r²SCAN predicts that BaC2 (C2/c) has a mean distance between the barium site and the 10 closest atoms of 3.155 Å.